Q: What does r²SCAN give for Sb4Si3S12 (space group P23)?
A: The formation energy from the elements is 0.04 eV atom⁻¹.

Q: What does r²SCAN give for CsSb(PO4)2 (space group P-3)?
A: The formation energy from the elements is -2.19 eV atom⁻¹.

Task: estimate the r²SCAN result for Lu6Ni2Sn (space group Immm, #71).
Answer: formation energy from the elements -0.43 eV atom⁻¹

Q: What does r²SCAN give for SrYb (space group Fd-3m, #227)?
A: The formation energy from the elements is 0.10 eV atom⁻¹.

Q: What does r²SCAN+rVV10 give for Tl2GeBr6 (space group Fm-3m, #225)?
A: The formation energy from the elements is -0.76 eV atom⁻¹.

Task: estimate the rev-vdW-DF2 result for GeAsF7 (space group P1).
Answer: formation energy from the elements -2.29 eV atom⁻¹

Task: estimate the r²SCANh result for Ca2Sn2Ge3O12 (space group I41/acd, #142).
Answer: formation energy from the elements -2.20 eV atom⁻¹

Task: estimate the r²SCAN result for BiIrSe (space group P213).
Answer: formation energy from the elements -0.32 eV atom⁻¹

Task: estimate the r²SCAN result for ZrAuAl (space group F-43m).
Answer: formation energy from the elements -0.66 eV atom⁻¹

Task: estimate the r²SCAN+U result for Na2VF6 (space group P-31m).
Answer: formation energy from the elements -3.08 eV atom⁻¹

Q: What does r²SCAN give for RbLiOs2O6 (space group P63/mmc, #194)?
A: The formation energy from the elements is -1.44 eV atom⁻¹.

Q: What does r²SCAN give for CsAg2AuTe2 (space group C2/m)?
A: The formation energy from the elements is -0.47 eV atom⁻¹.

Q: What does r²SCAN give for ThPb (space group Amm2, #38)?
A: The formation energy from the elements is -0.41 eV atom⁻¹.

Task: estimate the r²SCAN+U result for NaHf2VF11 (space group C2/m).
Answer: formation energy from the elements -3.76 eV atom⁻¹

Q: What does r²SCAN+rVV10 give for MnThI6 (space group R3, #146)?
A: The formation energy from the elements is -1.16 eV atom⁻¹.

Task: estimate the r²SCAN result for Ba3Ta5O15 (space group P4/mbm).
Answer: formation energy from the elements -3.27 eV atom⁻¹